Task: estimate the ωB97M-V//r2SCAN+rVV10 with a CCSD(T) cluster correction result for the reaction O-H* + O-SiCl3* → (O)2SiCl2* + HCl (later ligand exchange; following O-H* + SiCl4 → O-SiCl3* + HCl; the grafted Si is bonded to one O of the surface) on α-cristobalite SiO₂(101) surface with a single-silanol density of 4.9 nm⁻² (1.63 nm² surface cell) (remark: r2SCAN+rVV10 missed its lab check on barriers).
Answer: Ea 1.57 eV and reverse barrier from the adsorbed products 1.67 eV

Q: What does rev-vdW-DF2//r2SCAN+rVV10 give for the etch step Cl2(g) → Cl (on a further Ge) + Cl (on a further Ge), with the surface's Ge-Ge and Ge-Ge parted, and Ge-F formed (the first reaction of Cl2 near the Ge-Ge back bond of (*Ge)GeF3; once the site has reacted with 2 F2) on Ge(111), with one F on each top Ge atom (1.25 nm² cell) (remark: r2SCAN+rVV10 missed its lab check on barriers; an adsorbed atom starts beneath the surface; another bond may react more easily)?
A: The barrier height measured from the adsorbed state is 0.65 eV, the transition-state energy relative to the separated reactants is 0.48 eV and the highest overall barrier between any state and a later state on the energy profile is 0.65 eV.

Task: estimate the rev-vdW-DF2//r2SCAN+rVV10 result for the etch step F(g) → F (on its neighbour Si), with none of the surface's bonds parted (the first reaction of F• near the Si-Si dimer bond of (*Si)2(*SiI)SiI) on Si(100)-(2×1):I with one I on each dimer atom (1.18 nm² surface cell) (remark: r2SCAN+rVV10 missed its lab check on barriers; a barrierless path may exist; a higher saddle may lie on the way; another bond may react more easily; includes the strain of a crowded layer; its electronic state is in doubt; semilocal DFT tends to lower or remove radicals' barriers; the etchant has already bound at the start; the path was followed in a higher electronic state; the saddle may be that of another motion).
Answer: activation energy from the initial state 0.29 eV

Q: What does RPBE//r2SCAN+rVV10 give for the reaction Zn(C2H5)2(g) + H* → ZnC2H5* + C2H6(g) (exchange with a surface group; the molecule's C atom bonds to the surface group's H atom, and the rest of the molecule stays on the surface) at a surface N atom on H-covered AlN(0001̄) (3/4-monolayer H on the top-layer atoms, 1.00 nm² in-plane cell) (remark: not checked against measurements)?
A: The intrinsic activation energy (adsorbed state to transition state) is 1.10 eV, the transition-state energy relative to the separated reactants is 1.16 eV, the reverse barrier from the adsorbed products is 1.36 eV and the overall energy barrier including desorption (largest rise from any state to a subsequent one) is 1.16 eV.

Task: estimate the RPBE//r2SCAN+rVV10 result for the reaction Cr(CO)6 → Cr(CO)5* + CO (neutral ligand's displacement) on α-phase Al₂O₃(0001) surface after hydroxylation, with an areal density of bridging OH of 15.3 nm⁻² (1.37 nm² surface cell) (remark: not checked against measurements; the saddle may be that of another motion).
Answer: ΔE‡ (from the adsorbed state) 1.85 eV, transition-state energy relative to the separated reactants 2.03 eV, back-reaction barrier (largest minimum-to-saddle climb) 0.24 eV and overall energy barrier including desorption (largest rise from any state to a later one) 2.01 eV

Q: What does RPBE//r2SCAN+rVV10 give for the etch step *PH2 + *PH → *P + PH3(g) (PH3 forming from PH2 and a neighbouring PH; once the site has reacted with 3 HBr) on pristine InP(110) surface (1.47 nm² surface cell) (remark: not checked against measurements; a higher saddle may lie on the way; the initial surface may have a lower form; the reference surface relaxed to a lower form; the saddle covers only a later part of the step)?
A: The Ea is 0.88 eV.

Task: estimate the r2SCAN+rVV10 result for the ligand transfer O* + SiF4 → O-SiF3* + F*, which hands F to a top Hf atom (originally bonded to 6 O) on clean m-HfO₂(1̄11) (1.31 nm² surface cell) (remark: not checked against measurements; a higher saddle may lie on the way; the saddle covers only a later part of the step).
Answer: barrier height measured from the adsorbed state 0.12 eV and transition-state energy relative to the separated reactants -1.95 eV

Task: estimate the r2SCAN on r2SCAN+rVV10 geometries result for the reaction Ga-O + NH3 → Ga-NH2 + H-O of one molecule with one Ga-O bond in amorphous phase of InGaZnO₄ (for cleavage of one 1.85 Å bond chosen for its low final-state energy, with attack on Ga bound to 5 O and the leaving O bridging 1 Ga and 2 In at 97° and 150° to the cleaved bond) (remark: barely checked against measurements; a learned potential made the glass; other bonds change too; probably about 0.2 eV too low, to judge by coupled cluster on molecules; the search is unsure in glasses with a metal; includes the molecule's move from another atom, where it may react more easily; the attacked bond doesn't fully break).
Answer: activation energy Ea from the lowest-energy pre-reaction state at the bond 1.51 eV

Task: estimate the RPBE//r2SCAN+rVV10 result for the reaction OH* + N2H4 → NHNH2* + H2O (surface group's replacement) on hydroxylated (0001) surface of hexagonal La₂O₃ with 10.0 OH groups per nm² (1.20 nm² surface cell) (remark: not checked against measurements; the barrier may be largely the molecule's release from another site; the saddle may be that of another motion).
Answer: ΔE‡ (from the adsorbed state) 1.04 eV, transition-state energy relative to the separated reactants 0.96 eV, reverse barrier from the adsorbed products 0.04 eV and overall energy barrier including desorption (largest rise from any state to a later one) 1.12 eV

Task: estimate the RPBE//r2SCAN+rVV10 result for the etch step (*N)2Si(OH)2 + H2O(g) + H2O(g) → (*N)Si(OH)3 + *NH + H2O(g) (H2O breaking the Si-N back bond, with a second H2O as the proton's relay; once the site has reacted with 1 H2O; the site also has a dative bond to *NH2) on NH₂/NH-terminated β-Si₃N₄(0001) (6.0 NH₂/nm², 6.0 NH/nm²) (1.50 nm² surface cell) (remark: r2SCAN+rVV10 missed its lab check on barriers; a higher saddle may lie on the way; a lower path may exist; includes the relief of any strain from the step before; other bonds change too).
Answer: barrier from an intermediate, ΔEa 3.05 eV, transition-state energy relative to the separated reactants 2.09 eV and reverse barrier from the adsorbed products 3.54 eV

Task: estimate the RPBE//r2SCAN+rVV10 result for the reaction Pt(MeCp)Me3 → C9H15Pt* + H* (dissociative adsorption) on Pt(111), with a quarter layer of O in fcc hollows (2×2) (1.07 nm² cell) (remark: r2SCAN+rVV10 missed its lab check on barriers; its electronic state is in doubt).
Answer: ΔE‡ (from the adsorbed state) 0.94 eV, transition-state energy relative to the separated reactants 1.34 eV, reverse barrier 0.42 eV and energetic span δE, max(Ej − Ei) with state j after state i 1.34 eV

Task: estimate the HSE06-D3(BJ)//r2SCAN+rVV10 result for the reaction NH3(g) + H* → NH2* + H2(g) (exchange with a surface group; the molecule's H atom bonds to the surface group's H atom, and the rest of the molecule stays on the surface) at a surface In atom on H-covered InN(0001) surface (H adatoms at 0.75 per surface atom, 1.30 nm² cell) (remark: not checked against measurements; a higher saddle may lie on the way; the barrier may be largely the molecule's release from another site; the saddle covers only a later part of the step; the saddle may be that of another motion).
Answer: ΔE‡ (from the adsorbed state) 1.46 eV and transition-state energy relative to the separated reactants -0.18 eV

Q: What does r2SCAN+rVV10 give for the etch step *RuF3 + *F → RuF4(g) (the Ru is an adatom, and takes F from the terrace) on RuAl(110) with 1.0 F per nm² on its terrace (1.00 nm² cell) (remark: not checked against measurements; a higher saddle may lie on the way; r2SCAN+rVV10's magnetism here may be an artefact)?
A: The Ea is 1.23 eV.

Task: estimate the ωB97M-V//r2SCAN+rVV10 result for the reaction Zn(CH3)2(g) → ZnCH3* + CH3* (dissociative adsorption; ZnCH3 goes to the As atom and CH3 to the Ga atom) at two top atoms that face each other across a trough (bare Ga and bare As) on clean GaAs(110) surface (1.35 nm² surface cell) (remark: r2SCAN+rVV10 missed its lab check on barriers).
Answer: ΔE‡ (from the adsorbed state) 0.10 eV, transition-state energy relative to the separated reactants -0.58 eV, reverse barrier 0.30 eV and energetic span δE, max(Ej − Ei) with state j after state i 0.10 eV

Task: estimate the rev-vdW-DF2//r2SCAN+rVV10 result for the reaction CoCp(CO)2 → Co(C5H5)(CO)* + CO* (dissociative adsorption) on bare Cu(111) facet (0.88 nm² surface cell) (remark: r2SCAN+rVV10 missed its lab check on barriers; a structure isn't fully relaxed).
Answer: ΔE‡ (from the adsorbed state) 0.29 eV, transition-state energy relative to the separated reactants -0.60 eV, reverse barrier 0.46 eV and energetic span δE, max(Ej − Ei) with state j after state i 0.29 eV

Task: estimate the r2SCAN on r2SCAN+rVV10 geometries result for the reaction Si-OH + HBr → Si-Br + H2O of one molecule with one Si-OH bond in amorphous SiO2 with one OH group to six Si (modelled as Si36O75H6) (mean over 3 typical bonds) (remark: barely checked against measurements; the glass is a bond-switching model; probably about 0.2 eV too low, to judge by coupled cluster on molecules; a higher saddle may lie on the way; at some sites a higher saddle may lie on the way).
Answer: activation energy Ea from the lowest-energy pre-reaction state at the bond 1.00 eV

Q: What does RPBE//r2SCAN+rVV10 give for the ligand transfer Cl* + H(Me2amd) → Me2amd* + HCl (Me2amd = N,N'-dimethylacetamidinate), which hands Me2amd to a top La atom (originally bonded to 8 Cl) on (101̄0) LaCl₃ surface (1.96 nm² surface cell) (remark: r2SCAN+rVV10 missed its lab check on barriers; a lower path may exist)?
A: The barrier height measured from the adsorbed state is 1.66 eV, the transition-state energy relative to the separated reactants is 1.35 eV, the reverse barrier from the adsorbed products is 0.12 eV and the overall barrier including desorption (largest rise from any state to a later one) is 1.66 eV.

Q: What does RPBE//r2SCAN+rVV10 give for the reaction As (adatom) + Si (top layer) → As (top layer) + Si (adatom) (an adatom's exchange into the top layer) on clean Si(001)-2×1, strained by −3.0% in its plane (2.22 nm² cell) (remark: not checked against measurements; a bare dimer is flat rather than buckled in some state)?
A: The forward activation energy, maximum minimum-to-transition-state rise is 1.01 eV and the back-reaction barrier (largest minimum-to-saddle climb) is 1.07 eV.

Task: estimate the HSE06-D3(BJ)//r2SCAN+rVV10 result for the reaction SiH4(g) → SiH3* + H* (dissociative adsorption) at the two atoms of one dimer (bare Ge and bare Ge) on clean Si(001) 2×1 surface terminated by two atomic layers of Ge (2.36 nm² surface cell) (remark: r2SCAN+rVV10 missed its lab check on barriers).
Answer: ΔE‡ (from the adsorbed state) 0.80 eV and energetic span δE, max(Ej − Ei) with state j after state i 0.80 eV

Task: estimate the HSE06-D3(BJ)//r2SCAN+rVV10 result for the reaction O-InMe2* + O3 → O-InMe(OOOMe)* (oxidant's insertion; following O-H* + InMe3 → O-InMe2* + CH4; the grafted In is bonded to one O and one OH of the surface) on bixbyite In₂O₃(111) ALD starting surface with 3.4 bridging hydroxyls (OH) per nm² (1.78 nm² surface cell) (remark: not checked against measurements; a barrierless path may exist; one determinant describes ozone poorly; the saddle may be that of another motion; the surface has already gained unpaired spins).
Answer: ΔE‡ (from the adsorbed state) 0.14 eV

Task: estimate the ωB97M-V//r2SCAN+rVV10 result for the reaction MoO2Cl2 → MoO2Cl* + Cl* (dissociative adsorption) on bare anatase TiO2(101) (1.16 nm² cell) (remark: r2SCAN+rVV10 missed its lab check on barriers; a lower path may exist).
Answer: ΔE‡ (from the adsorbed state) 0.18 eV and energetic span δE, max(Ej − Ei) with state j after state i 0.18 eV

Task: estimate the rev-vdW-DF2//r2SCAN+rVV10 result for the etch step (*C)3SiH + H2O2(g) → (*C)2SiH(OH) + *C(OH) (H2O2 breaking the Si-C back bond) on H-terminated 4H-SiC(0001) (one H per surface Si atom) (0.98 nm² surface cell) (remark: r2SCAN+rVV10 missed its lab check on barriers; a higher saddle may lie on the way; a lower path may exist; a structure isn't fully relaxed; on the hexagonally stacked one of this polytype's two terraces; other bonds change too; the saddle covers only part of the step; the saddle may be that of another motion).
Answer: barrier from an intermediate, ΔEa 5.18 eV, transition-state energy relative to the separated reactants 0.75 eV and reverse energy barrier ΔE‡ relative to an intermediate 5.28 eV